First-principles data

We ran DD-RSH-CAM+SOC on NaLi2BiI6 (R3) and found that its calculated band gap is 2.93 eV. When BiAlSe3 (R3m) is calculated with r²SCAN+rVV10, the formation energy is -0.63 eV/atom. When Al3In2As5 (Imm2) is calculated with r²SCAN+rVV10, the formation energy is -0.50 eV/atom. When Li2HgGeTe4 (I-42m) is calculated with HSE, the calculated band gap is 1.23 eV. We ran GGA-PBEsol on magnesium iron hydride (Fm-3m) and found that its shear modulus (Hill average) is 65.18 GPa, its Young's modulus (Hill average) is 155.6 GPa, its elastic constant C11 is 173.7 GPa, its elastic constant C12 is 40.11 GPa and its elastic constant C44 is 64.13 GPa. When KTlPb2Cl6 (R3) (+3% biaxial strain in the (10-10) plane, other dimensions held) is calculated with DFT-LDA, the energy relative to the unstrained cell is 7.325 meV/atom and the mean in-plane stress, positive in tension is 1.258 GPa. When TiAu2 (I4/mmm) (+2.4% uniaxial strain along [100]) is calculated with MACE-MPA-0 (machine-learned potential) (remark: without LO-TO splitting), the highest zone-center phonon frequency is 199 cm-1. We ran HSE06+D3(BJ) on Ge3Ga3Sb3SeS2 (P31m) (+2% uniaxial strain along [11-20]) and found that its lowest optical phonon at the zone centre (negative if imaginary) is 55.53 cm⁻¹.